Calculated properties

Task: estimate the PBE0-D3(BJ) on r2SCAN+rVV10 geometries result for the reaction Si-C + NH3 → Si-NH2 + H-C of one molecule with one Si-C bond in amorphous Si28B24N54C8H10 cell representing SiBCN with 8 at.% H (one typical bond, r = 1.81 Å, θ(Si–C–X) = 81°/104°/132°, nearest neighbors of attacked Si: 2 N and 2 C, of leaving C: 2 B and 2 Si) (remark: the glass is a bond-switching model; this glass's gap and easiest reactions may be those of defects).
Answer: calculated gap of the cell at Γ (before the molecule comes) 4.30 eV and calculated gap of the cell at Γ (with the molecule beside it, before it reacts) 4.28 eV

Task: estimate the a collision-limit estimate on CCSD(T)//PBE0-D3(BJ) result for the gas-phase reaction MoO2Cl2(OH2) → MoO2Cl2 + H2O (remark: not checked against measurements; at the collision or kT/h limit).
Answer: log10 of an upper bound on the high-pressure rate constant in s⁻¹ (200 °C) 13.0

Task: estimate the LDA on r2SCAN+rVV10 geometries result for a free-standing (-101) film of 8 cation layers cut from monoclinic (P21/c) HfO2 (at +1.5% biaxial strain, bare) (remark: not checked against measurements).
Answer: surface energy (mean of both faces, relative to the equally strained crystal) 1.57 J/m², energy relative to the bulk monoclinic (P21/c) phase without strain 477.0 meV per cation, energy of the equally strained crystal that it was cut from relative to the bulk monoclinic (P21/c) phase without strain 38.3 meV per cation and magnitude of the difference between its faces' vacuum levels 0.00 eV

Q: What does BEEF-vdW on rescaled rev-vdW-DF2 geometries give for substitutional Ru at a top-layer Al site of the Al-terminated θ-CuAl2(001) surface (Ru shifts off the site during geometry optimization) (remark: the same calculation in rev-vdW-DF2 missed its lab check on pure metals; run without spin, though it may be magnetic)?
A: The substitution energy (Ru taken from solid Ru, Al returned to solid Al) is -0.14 eV and the segregation energy (from the like site 4.7 Å deep, negative if this site is favored) is 0.09 eV.

Task: estimate the HSE06-D3(BJ)//r2SCAN+rVV10 result for the reaction N-H* + AlMe2(OiPr) → N-AlMe(OiPr)* + CH4 (AlMe2(OiPr) = isopropoxodimethylaluminium) on a-Si3N4 with 4.3 NH2/nm² and 4.3 NH/nm² (cell footprint 1.16 nm²) (remark: not checked against measurements; its edge-sharing tetrahedra may be unusually reactive; one patch of a glass that a learned potential made; the slab has a lower form).
Answer: reaction energy (from the separated reactants to the adsorbed products) -2.57 eV, reaction energy (from the separated reactants to the separated products) -2.41 eV and desorption energy of the gaseous product 0.16 eV

Task: estimate the DFT-HSE06 result for substitutional Al on the Hf site next to a vacancy on the O sublattice in hafnium zirconate (HfZrO4) (Pc, #7) (alloy with ordered site occupancies, energetically preferred defect structure taken separately for each charge) (remark: not checked against measurements).
Answer: change in formation energy at a hydrostatic volume change of -1.5% (charge +1, Fermi level at the valence band top) -17 meV, change in formation energy at a hydrostatic volume change of +1.5% (charge +1, Fermi level at the valence band top) -16 meV, change in formation energy at -2% biaxial strain in the (001) plane (charge +1, Fermi level at the valence band top) -158 meV, change in formation energy at +2% biaxial strain in the (001) plane (charge +1, Fermi level at the valence band top) -82 meV, change in formation energy at -1% strain under uniaxial stress along [100] (charge +1, Fermi level at the valence band top) 8 meV and change in formation energy at +1% strain under uniaxial stress along [100] (charge +1, Fermi level at the valence band top) -34 meV

Q: What does DFT-r2SCAN give for substitutional Ge on the Nb site in B-diniobium pentoxide?
A: The unpaired electrons (charge +1) is 0.0, the unpaired electrons (charge 0) is 1, the unpaired electrons (charge -1) is 0.0 and the local moment on the Ge atom (charge 0, in its PAW sphere) is -0.01 μB.

Q: What does harmonic transition-state theory on RPBE//rev-vdW-DF2 give for CH3CH2CH2(ads) → CH3CHCH2(ads) + H(ads) on Al-terminated Al3Ti(110)?
A: The log10 of the forward rate constant in s⁻¹ (200 °C) is 0.4, the log10 of the forward rate constant in s⁻¹ (300 °C) is 2.6, the log10 of the forward rate constant in s⁻¹ (400 °C) is 4.1 and the log10 of the backward rate constant in s⁻¹ (300 °C, per site at unit coverages) is 10.2.

Q: What does unimolecular rate theory on ωB97M-V//PBE0-D3(BJ) give for gaseous WOCl4 (10 Pa in a N2 background of 100 Pa) (remark: this method missed its lab check on main-group rates)?
A: The log10 of an upper bound on the total one-step unimolecular decomposition rate in s⁻¹ (100 °C) is -19.5, the log10 of an upper bound on the total one-step unimolecular decomposition rate in s⁻¹ (200 °C) is -11.9, the log10 of an upper bound on the total one-step unimolecular decomposition rate in s⁻¹ (300 °C) is -7.3, the log10 of an upper bound on the total one-step unimolecular decomposition rate in s⁻¹ (400 °C) is -4.2 and the temperature at which an upper bound on the total one-step unimolecular decomposition rate reaches 0.01 s⁻¹ is 500 °C.

Q: What does DFT-r2SCAN give for substitutional B on the O site in rhombohedral yttrium oxide fluoride (R-3m, #166) (remark: a lower state may be missing; the spin is unsure)?
A: The unpaired electrons (charge +5) is 0.0.

Q: What does harmonic transition-state theory on optB88-vdW//rev-vdW-DF2 give for (CH3)3CN* → CH3C(CH2)(CH3)N* + H* on the Si-terminated tetragonal MoSi2(112) surface (remark: the same calculation in rev-vdW-DF2 missed its lab check on barriers; the surface itself rearranges)?
A: The log10 of the backward rate constant in s⁻¹ (300 °C, per site at unit coverages) is -6.6.

Q: What does r2SCAN+rVV10//rev-vdW-DF2 give for the reaction CH3CHO* → CH3CO* + H* on Ir(211) (remark: the same calculation in rev-vdW-DF2 missed its lab check)?
A: The activation barrier from the adsorbed reactant is 0.00 eV and the energy of the transition state relative to the gas-phase reactant is -1.92 eV.

Task: estimate the r2SCAN-D4/SMD//B3LYP-D4 with 12 explicit outer waters result for the aqueous half-reaction [Fe(CH3N5)(OH)(H2O)4]²⁺ + e⁻ ⇌ [Fe(CH2N5)(H2O)5]⁺ (ligand, in any protonation state: 5-aminotetrazolate) (remark: the method's mean absolute error on like measurements is 0.30 V).
Answer: standard reduction potential vs SHE 0.22 V

Q: What does TASK give for V_N near the a-Al2O3/a-Si3N4 interface (0.2 Å deep in the a-Si3N4 layer measured from interface 2, bonded to 2 Al and 2 Si) (remark: one site in one model; the same calculation in HSE06 missed its lab check)?
A: The transition level above valence band of amorphous Si3N4 (0/-1) is 1.95 eV.

Q: What does PBEsol + Landauer transport give for interstitial C at the Σ5 (310)[001] symmetric tilt grain boundary in CsCl-type RuAl (3.55 solute atoms per nm²) (remark: the same calculation in r2SCAN missed its lab check on pure metals' clean boundaries; the solute changed the boundary's structure; may not be converged)?
A: The specific resistance added to the clean boundary's is -0.34 fΩ m², the specific resistance is 1.90 fΩ m², the mean electron reflection probability is 71.4 % and the Landauer conductance per area is 0.3756 ×10¹⁵ S/m².

Q: What does LAK give for TaRuSi (Ima2) (r2SCAN structure, axes c < a < b)?
A: The product ρλ of resistivity and mean free path (constant mean free path, along a) is 12.9 ×10⁻¹⁶ Ω m², the product ρλ of resistivity and mean free path (constant mean free path, along b) is 50.7 ×10⁻¹⁶ Ω m², the product ρλ of resistivity and mean free path (constant mean free path, along c) is 61.5 ×10⁻¹⁶ Ω m² and the product ρλ of resistivity and mean free path (constant mean free path, from the conductivity's mean over directions) is 26.4 ×10⁻¹⁶ Ω m².

Q: What does DD-RSH-CAM give for substitutional W on the Al site in rhombohedral aluminium trifluoride (remark: spin-orbit coupling matters here, and is left out; less sure for a partly filled d or f shell; a charge may not be stable; an unsure finite-size correction; the host's gap may be too wide)?
A: The transition level above valence band (-4/-5) is 15.48 eV and the transition level below conduction band (-4/-5) is 0.04 eV.

Task: estimate the HISS result for the near-interfacial Sn-on-In defect (H added) in Al2O3 (amorphous) on In2O3(001) (bixbyite) (in the bixbyite In2O3 region, d = 6.6 Å from interface 1) (remark: one site in one model; not checked against measurements).
Answer: binding energy (positive if bound) relative to a free H atom (Fermi level at the VBM of bixbyite In2O3) 5.23 eV, binding energy (positive if bound) relative to a free H atom (Fermi level at mid-gap of bixbyite In2O3) 3.46 eV and binding energy (positive if bound) relative to a free H atom (Fermi level at the CBM of bixbyite In2O3) 1.68 eV

Q: What does a collision-limit estimate on ωB97M-V//PBE0-D3(BJ) give for the gas-phase reaction Sr(acac)2 → Sr(acac) + acac (acac: acetylacetonato) (remark: not checked against measurements)?
A: The log10 of an upper bound on the high-pressure rate constant in s⁻¹ (200 °C) is -34.3, the log10 of an upper bound on the high-pressure rate constant in s⁻¹ (300 °C) is -24.7 and the log10 of an upper bound on the high-pressure rate constant in s⁻¹ (400 °C) is -18.0.

Q: What does rev-vdW-DF2 give for AlH(N(CH3)3)(ads) on Ru(0001)?
A: The shortest bond from adsorbate Al to surface Ru is 2.44 Å, the shortest bond from adsorbate H to surface Ru is 1.71 Å, the Al-N bond length within the adsorbate is 2.01 Å, the C-N bond length within the adsorbate is 1.49 Å and the Al-H bond length within the adsorbate is 1.90 Å.

Task: estimate the HSE06 on r2SCAN geometries result for an O atom (neighbours Ga at 2.10 Å (which has 4 O), In at 2.13 Å (6 O), In at 2.28 Å (5 O), In at 2.29 Å (7 O); 3.08 Å from the defect) at an O vacancy (charge +1; the missing O was bonded to 1 In and 2 Ga; nearest metals Ga at 1.7 Å, Ga at 1.7 Å, In at 2.6 Å, In at 3.6 Å and In at 3.9 Å) in In-Ga-O in the amorphous phase (In:Ga at. ratio 1:1) (remark: a learned potential made the glass; this form is never the stable one in HSE06).
Answer: net s spin on the atom (in its PAW sphere) 0.005 electrons and net p spin on the atom (in its PAW sphere) 0.052 electrons

Q: What does rev-vdW-DF2 give for the band of the wag of SiH2 bonded to Cl and Sn (one mode per cell) at the reacting site after the step SiH2Cl2(g) → SiH2Cl* + Cl* (at the two atoms of one dimer (bare Si and bare Sn)) on Si(001)-(2×1) surface terminated with hydrogen except at the reaction site (cell covering 2.4 square nanometres) (remark: the product may have lower forms)?
A: The harmonic wavenumber is 752 cm-1.

Q: What does r2SCAN-D4//ωB97X-D3(BJ) give for gaseous HfOI2 (name: diiodooxohafnium) (remark: not checked against measurements)?
A: The vertical ionization energy is 9.40 eV, the adiabatic ionization energy is 9.21 eV and the adiabatic electron affinity is 2.39 eV.

Q: What does DFT-r2SCAN give for Ge (Fd-3m) (under a constant hydrostatic pressure of 8 GPa, in shear on (111) along [11-2], other stresses relaxed, stress and strain counted from the hydrostatic state)?
A: The stiffness of the softest long-wavelength acoustic wave (at 21% shear strain) is 6.2 GPa.

Q: What does DFT-r2SCAN give for the bcc-Mo(110)/hcp-Re(0001)/bcc-Mo(110) trilayer with 4 atomic layers of Re (written from the bottom layer up, lattice-matched with 14:15:14 surface cells, strains up to 0.9%, close-packed rows misoriented by 11° at the lower interface and 11° at the upper) (remark: an idealized interface)?
A: The interlayer spacing (between the lower Mo and the Re) is 2.33 Å and the shortest Mo-Re distance (between the lower Mo and the Re) is 2.54 Å.

Q: What does ωB97X-D3(BJ) give for gaseous SiCpF⁻ (doublet, rearranged, anion of: (cyclopentadienyl)fluorosilicon) (remark: the ion is at best metastable)?
A: The Hirshfeld charge on the Si atom is -0.18 e, the Hirshfeld charge on the F atom is -0.29 e, the Hirshfeld spin population on the Si atom is 0.79 and the Hirshfeld spin population on the F atom is 0.06.

Task: estimate the DFT-PBEsol result for the Cu monomer on Ta(110) with a quarter of the first-layer atoms replaced by Pd (remark: not checked against measurements; the added element's arrangement is assumed).
Answer: hopping diffusion barrier in the easiest direction 0.425 eV

Q: What does HSE06 on r2SCAN+rVV10 geometries give for substitutional Ca on the Al site at the 180° domain wall lying in the (10-10) plane of wurtzite AlN (IDB*-type inversion domain wall (zigzag), defect in the -1 charge state, areal defect density 1/185 Å⁻², flat-wall migration) (remark: not checked against measurements)?
A: The barrier for the same area of wall without the defect is 5.947 eV.

Q: What does B2GP-PLYP-D3(BJ)//ωB97X-D3(BJ) give for the Ga(PH3) + Cl⁻ channel of DEA to gaseous GaCl(PH3) (remark: not checked against measurements)?
A: The thermochemical threshold energy at 0 K is 1.15 eV.

Q: What does r2SCAN on r2SCAN+rVV10 geometries give for a Si atom (bonded to O and 3 C) of intact adsorbed SiMe3(OMe) on bare Mo(110) slab (surface coverage 0.89 nm⁻²) (remark: the hole is probably overscreened in this small cell)?
A: The Bader charge of Si (with the core hole, counting its charge) is 2.15 e and the adsorbate's gain of Bader electrons with the core hole (which overstates the charge transfer) is 0.41.

Task: estimate the PBE0-D3(BJ)//ωB97X-D3(BJ) result for the gas-phase dissociative ionization e⁻ + Rh(Me-amd)(CO)2 → Rh(CO)2⁺ + Me-amd + 2 e⁻ (Me-amd: N,N'-dimethylacetamidinato) (remark: not checked against measurements; a ground state's spin is unsure).
Answer: thermochemical threshold energy at 0 K 11.59 eV

Task: estimate the PBE0-D3(BJ)//ωB97X-D3(BJ) result for the gas-phase dissociative electron attachment e⁻ + MoOCl3 → MoOCl2 + Cl⁻ (remark: not checked against measurements).
Answer: thermochemical threshold energy at 0 K -0.18 eV